DFT results

compound	space group	theory	remark	mixing enthalpy with respect to Pm-3m Pd3Sn and Pm-3m Pd3Pb [meV atom⁻¹]
trigonal Pd9Sn2Pb	P-3m1	SCAN	doubtful: it includes the strain energy of another functional's geometry	1.964